We ran DFT-PBEsol on MnCr2Co3 [C2/m] and found that its formation energy is -0.01 eV per atom.